DFT (r2SCAN) predicts that interstitial F diffusion in α-Ti (path: the lowest for long-range travel) has an activation barrier for hopping of 1.45 eV.
hybrid DFT (HSE06) predicts that B migration by the interstitial mechanism in cubic Y2O3 (Ia-3) (path: the lowest for long-range travel, charge +3) (remark: not checked against measurements) has an activation barrier for hopping of 2.27 eV.
DFT-PBEsol gives V_Ag-mediated Pd_Ag diffusion in Ag (path: the lowest for long-range travel) an activation barrier for hopping of 1.13 eV.
DFT-PBEsol predicts that diffusion of the Si self-interstitial along the (011) twin boundary in C54 TiSi2 (with a the shortest axis and c the longest) (remark: not checked against measurements) has an Em along [100] of 0.72 eV, an Em along [011̄] of 0.42 eV, a lowest-direction migration energy relative to bulk of 0.33 eV and a migration barrier in the easiest direction minus the bulk's, plus the segregation energy of -1.08 eV.